Calculated properties

Q: What does HSE06 give for H6IrPbRb (#216)?
A: The density ρ is 6.655 g/cm^3, the ⟨dNN⟩ is 1.925 Å, the cell length a is 7.884 Å and the ⟨d⟩ from the Rb site to its 12 NNs is 2.803 Å.

Task: estimate the SOGGA result for Sc2SnS4 (C2/m).
Answer: mean atomic volume 23 Å^3/atom

Task: estimate the r²SCAN result for TiMo2Ru3 (P4/mmm).
Answer: theoretical energy gap 0.0 eV

Task: estimate the PET-OMAD-S (machine-learned potential) result for CdPb3Sn2Te6 (#38).
Answer: mean atomic volume 32 Å^3/atom